First-principles data

Ta_3/θ-TaN(0001):NH (1 ML, on the next N sites), minimum-energy geometry found, adsorbate–surface reaction allowed by DFT (PBEsol) (remark: the same calculation in r2SCAN+rVV10 missed its lab check; it reacts with the surface, and a lower structure may well be missing; an idealized termination) => E_b = [n E_adatom/slab − E_cluster/slab − (n − 1) E_slab]/n 0.41 eV, energy per atom relative to the bulk metal -0.43 eV
the aqueous cleavage of the Si-Ge bond of SiH2-Ge on an edge of a ten-atom cage cut from silicon and capped with H, as on a (100) face, with Si elsewhere (a cluster model of SiGe) by F⁻, 3 further explicit waters, etchant at 1 mol/L, associative path by r2SCAN-D4/SMD//B3LYP-D4 (remark: this method missed its lab check; ωB97M-V's barriers for Ge and SiGe are far above those from measured etch rates) => free energy of activation ΔG_act (25 °C, max. rise from reactants or any prior minimum) 77.6 kJ mol⁻¹, log10(k_Eyring/s⁻¹) per bond at 25 °C with 1 mol/L etchant -0.8
AlN, gallium–hafnium defect pair (Ga_Al–Hf_Al), defect charge 0, electron spin 1/2, point symmetry ~C1 by r2SCAN on HSE06 geometries => total net spin on aluminum atoms 0.34 electrons, total net spin on gallium atoms 0.01 electrons, total net spin on hafnium atoms 0.31 electrons, total net spin on nitrogen atoms 0.34 electrons
glassy MgSiO₃, one He atom, energetically preferred site in one glass model, centered 2.52 Å from the nearest atom of the unperturbed network, closest approach He–Mg at 2.49 Å by PBE0-D3(BJ) on r2SCAN+rVV10 geometries (remark: not checked against measurements; a learned potential made the glass; bonds of the glass change) => solution energy (relative to the free gas, negative if bound) -0.04 eV
amorphous GeSe2, one triplet O2 molecule, at one cell's lowest site, centred 3.42 Å from the nearest atom of the undisturbed glass, closest contact O to Se 3.30 Å, at rest by r2SCAN+rVV10 (remark: a learned potential made the glass; the search can miss sites where the gas takes an electron or reacts) => net Bader charge on the molecule -0.06 e, fraction of the free-molecule spin retained on the molecule 0.99, intramolecular bond length 1.227 Å, maximum displacement d_max of any glass atom 0.10 Å, strain energy E_strain of the host glass 0.01 eV
Mo [Im-3m], ordered alloy with P on 1 of 16 Mo sites, neutral Mo15P cell of symmetry Pm-3m, in tension along [100], other stresses relaxed by r2SCAN meta-GGA => strain perpendicular to both the pulling direction and [010] at 1% axial extension -0.3 %, strain perpendicular to both the pulling direction and [010] at 2.5% axial extension -0.7 %, strain perpendicular to both the pulling direction and [010] at 5% axial extension -1.4 %, strain perpendicular to both the pulling direction and [010] at 7.5% axial extension -2.2 %, strain perpendicular to both the pulling direction and [010] at 10% axial extension -2.9 %, strain perpendicular to both the pulling direction and [010] at 12.5% axial extension -3.7 %
amorphous SiO2 with 4.1 OH per nm², etch step (*O)SiF3 + Cl2(g) → *OCl + SiClF3(g) (Cl2 breaking the last Si-O back bond; once the site has reacted with 1 HF), at the Si that starts bonded to F at 1.56, F at 1.57, F at 1.58 and O at 1.59 Å, whose 1.59 Å bond breaks, 1.45 nm² cell by transition-state theory on rev-vdW-DF2//r2SCAN+rVV10 (remark: r2SCAN+rVV10 missed its lab check on barriers; a lower path may exist; one patch of a glass that a learned potential made; one site of one small amorphous model; the surface is metastable, as it has a lower form) => base-10 logarithm of the reaction rate in s⁻¹ per unoccupied site, starting from the gaseous reactant at 1 Torr and 25 °C -45.6, base-10 logarithm of the reaction rate in s⁻¹ per unoccupied site, starting from the gaseous reactant at 1 Torr and 250 °C -25.2, base-10 logarithm of the reaction rate in s⁻¹ per unoccupied site, starting from the gaseous reactant at 1 Torr and 600 °C -14.3, log10 of the rate constant in s⁻¹ for reaction from the adsorbed state at 25 °C -41.4, log10 of the rate constant in s⁻¹ for reaction from the adsorbed state at 250 °C -18.6, log10 of the rate constant in s⁻¹ for reaction from the adsorbed state at 600 °C -6.5
F⁻-induced Si–O bond scission in the SiO₂ model cluster SiF₃-OSi(OH)₃ in water, plus 2 explicit H2O, etchant conc. 1 M, proceeding associatively by PBE0-D3(BJ)/SMD//B3LYP-D4 (remark: this method missed its lab check) => ΔG_RC relative to isolated reactants (T = 25 °C) -4.1 kJ mol⁻¹, ΔG of the first intermediate (adduct) vs. separated reactants at 25 °C -48.0 kJ mol⁻¹, Gibbs free energy change ΔG on going from the separated reactants to the second TS (Si–O bond formation) at 25 °C -22.2 kJ mol⁻¹, Gibbs free energy change from the separated reactants to the second intermediate, an adduct, at 25 °C -32.2 kJ mol⁻¹, relative free energy of TS3 (2 H transfers, 25 °C, isolated reactants = 0) 0.8 kJ mol⁻¹, G_rel of the 3rd intermediate (adduct, T = 25 °C, zero at isolated reactants) -13.1 kJ mol⁻¹